| Crystal | Case | Method | Ground-state partial charge on Ir from Bader analysis [e] | Bader charge on core-ionised Ir, counting the hole's positive charge [e] |
|---|---|---|---|---|
| clean (111) surface of iridium | surface Ir atom (bonded to 9 Ir, and to N of the adsorbate; 0.2 Å above the adsorbate-free surface's top heavy atom) beside intact adsorbed N2, surface concentration Γ = 0.98 nm⁻² | r2SCAN on r2SCAN+rVV10 geometries | 0.16 | 0.01 |